Calculated properties

Within binary-encounter-Bethe (BEB) theory on G0W0 levels//ωB97X-D3(BJ), gaseous BCl3(PH3) (name: trichloro(phosphine)boron) (remark: not checked against measurements) is found to have an electron energy at the peak of the ionization cross section of 66 eV.
Within harmonic transition-state theory on rev-vdW-DF2, the reaction NiCp(NO)* → Ni(cyclo[CCHCHCHCH])(NO)* + H* on Si-terminated NiSi2(111) precovered with 5.2 CH3 per nm² (1.15 nm² cell) (remark: this method missed its lab check on clean surfaces' barriers; may be too fast, as any rise to the separated fragments isn't counted) is found to have a log10 of the forward rate constant in s⁻¹ (200 °C) of 0.6, a log10 of the forward rate constant in s⁻¹ (300 °C) of 3.1, a log10 of the forward rate constant in s⁻¹ (400 °C) of 4.9 and a log10 of the reaction probability per collision from the gas (300 °C, if the layer doesn't block it) of -6.1.
Within RPBE, O diffusion along the coincidence interface of Ru(0001) with O-terminated α-quartz SiO2(0001) (matched at 13:4 surface cells, rotated by 13.9°, SiO2 strained by -0.9% and -0.9%) (remark: the same calculation in r2SCAN missed its lab check; an idealized interface) is found to have an energy of the substitutional O above the most stable state of O there of 1.17 eV.
Interstitial W in zinc-blende SiGe (F-43m) (an ordered alloy, charge +1, spin 1/2, about C3v symmetry, nucleus: Si with 4 Ge at 2.40 to 2.43 Å and 1 W at 2.52 Å, 2.52 Å from the atom with the most spin) was studied in DD-PBE0 on HSE06 geometries (remark: sensitive to the k-mesh; rough, as it's sensitive to the k-mesh; the isotropic part lacks core polarization), where its isotropic ²⁹Si hyperfine coupling a equals 27.4 MHz and its axial ²⁹Si hyperfine coupling b (A∥ = a + 2b) equals -0.60 MHz.